We ran r2SCAN on Ba5In5Si (barium indium silicide) [P-6m2, #187] and found that its ΔHf is -0.51 eV/atom. When LaNdCl6 (lanthanum neodymium chloride) [P-6, #174] is calculated with r²SCAN+rVV10, the mean atomic volume is 25.7 Å³/atom. We ran r²SCAN+rVV10 on Ba4AlBi4 [P42/nmc] and found that its unsigned quadrupole coupling constant (QCC) of Al is 0.957 MHz, its highest nuclear quadrupole resonance frequency of aluminum is 0.287 MHz, its main component Vzz of the EFG tensor at Bi is 37.1 ×10²¹ V/m², its η of the EFG at Bi is 0.34, its unsigned quadrupole coupling constant (QCC) of Bi is 379 MHz and its highest nuclear quadrupole resonance frequency of bismuth is 62.6 MHz. We ran r2SCAN on AgSn5 intermetallic [Cmmm, #65] and found that its DOS at EF with SOC is 0.50 per eV per atom. We ran r2SCAN on Ag2CrV2S6 (silver chromium vanadium sulfide) [C2/m, #12] and found that its splitting between the top valence band and the next same-spin band is 0.18 eV. When SrNiIn3 [Pnma] is calculated with r2SCAN, the Sr 4d projected DOS at the Fermi level (states/eV per Sr atom) is 0.37, the Ni 3d projected DOS at the Fermi level (states/eV per Ni atom) is 0.43, the In 5s projected DOS at the Fermi level (states/eV per In atom) is 0.043 and the In 5p projected DOS at the Fermi level (states/eV per In atom) is 0.30. When Au5Zn2Ga2 intermetallic [C2/m, #12] is calculated with r2SCAN, the calculated band gap with SOC is 0.00 eV. When Sc3Co2ZnIn3 intermetallic [P-6, #174] is calculated with r2SCAN, the mean Bader effective charge QB of Sc is 1.47 e, the mean Bader effective charge QB of Co is -1.11 e, the mean Bader effective charge QB of Zn is -0.84 e and the mean Bader effective charge QB of In is -0.45 e. When Ti3Nb intermetallic [I4/mmm, #139] is calculated with r2SCAN, the (ρλ)_max (worst transport axis) is 10.5 ×10⁻¹⁶ Ω m² and the transport spin polarization is 22 %. We ran r²SCAN+rVV10 on AuAsTe [P-1, #2] (remark: metallic, and in good metals electrons carry most of the heat) and found that its bulk-to-shear modulus ratio is 2.73, its speed of longitudinal sound waves is 2.46 km/s, its sound velocity vT (shear mode) is 1.22 km/s, its mean sound velocity vm is 1.37 km/s, its Debye temperature is 138 K and its minimum lattice thermal conductivity κ_min is 0.31 W m⁻¹ K⁻¹. We ran r²SCAN+SOC on C10H16Cl2N4O8 [P-1] and found that its magnitude of the valence-band spin splitting is 0.00 meV, its linear-in-k valence-band spin-splitting parameter is 0.00 eV Å, its conduction-electron spin splitting is 0.00 meV and its conduction-band spin-splitting coefficient α is 0.00 eV Å. We ran r²SCAN+rVV10 on Rb2YGaBr6 [P21/c] and found that its splitting of the top two valence bands is 0.00 eV. When Li2CeCoO4 (lithium cerium cobalt oxide) [I-42m, #121] is calculated with r²SCAN+U shifted to the HSE06 gap, the calculated absorption onset relative to the band gap is 0.16 eV, the threshold energy for direct absorption of 10 per micrometer is 2.69 eV, the coefficient of direct absorption for 589 nm light is 0.00 per μm and the photovoltaic efficiency limit of a 0.5 μm film from direct optical transitions is 10.5 %. When K4W2OCl10 [I4/mmm, #139] is calculated with r²SCAN+U+rVV10, the main component Vzz of the EFG tensor at W is -18.8 ×10²¹ V/m², the η of the EFG at W is 0.00, the main component Vzz of the EFG tensor at O is -0.89 ×10²¹ V/m², the η of the EFG at O is 0.05, the unsigned quadrupole coupling constant (QCC) of O is 0.548 MHz and the highest nuclear quadrupole resonance frequency of oxygen is 0.164 MHz. We ran r2SCAN on Na5ClF4 [C2/m, #12] and found that its me* is 0.54 m₀. When Ti5GeSb3 [P6_3/mcm, #193] is calculated with r2SCAN, the occupation n_5s per Sb atom is 1.5, the antimony 5s band centre (filled states only, Fermi level at zero) is -10.68 eV, the occupation n_5p per Sb atom is 3.7 and the antimony 5p band centre (filled states only, Fermi level at zero) is -4.19 eV.